(101)-oriented alpha-cristobalite SiO2 with 4.9 Q3 Si-OH surface sites per nm², band of the O-H stretch of weakly hydrogen-bonded OH bonded to Si (the lower in wavenumber of 2 such; 4 modes per cell), slab model with a cell area of 1.6 nm² | r2SCAN+rVV10 (remark: such values missed their lab check in r2SCAN+rVV10; rough for a hydrogen-bonded group) | anharmonicity-corrected wavenumber (Morse model) 3495 cm^-1
hydroxylated (0001) surface of α-Al2O3 at a bridging OH coverage of 15.3 nm⁻², band of the O-H stretch of hydrogen-bonded OH bonded to two Al and Ti (the higher in wavenumber of 2 such; one mode per cell) at the reacting site after the step O-SiMe3* + TiCl4 → O-TiCl3* + SiMe3Cl (earlier: SiMe3(NMe2) binds at O-H and loses NMe2 as HNMe2), slab model with a cell area of 1.4 nm² | r2SCAN+rVV10 (remark: such values missed their lab check in r2SCAN+rVV10; the product may have lower forms; rough for a hydrogen-bonded group) | anharmonicity-corrected wavenumber (Morse model) 3283 cm^-1
ZB ZnS(110) at a coverage of 1 H2S per top-layer Zn (2/3 as H2S*, 1/3 as SH* + H*), band of the free S-H stretch of hydrogen-bonded SH2 bonded to Zn (one mode per cell) at the reacting site after the step S-H* + HfCl4 → S-HfCl3* + HCl, slab model with a cell area of 1.2 nm² | r2SCAN+rVV10 (remark: the product may have lower forms; rough for a hydrogen-bonded group) | anharmonicity-corrected wavenumber (Morse model) 2504 cm^-1
(0001) face of 4H-SiC with each surface silicon capped by a single OH group, band of the O-H stretch of hydrogen-bonded OH bonded to Hf and Si (one mode per cell) at the reacting site after the step O-H* + HfCl4 → O-HfCl3* + HCl, slab model with a cell area of 1.0 nm² | r2SCAN+rVV10 (remark: an idealized termination; the product may have lower forms; rough for a hydrogen-bonded group) | anharmonicity-corrected wavenumber (Morse model) 3300 cm^-1